Simulation summary

[DFT-PBE] yttrium scandium cobalt boride (YScCo4B4) [P4/mmm]: density of states within about 0.4 eV of the Fermi energy = 0.457 states/eV per atom